Task: estimate the GGA-PBEsol result for O/Cu(100) (single adatom) (remark: not checked against measurements).
Answer: energy of adsorption from the free atom (negative for stable adsorption) -5.500 eV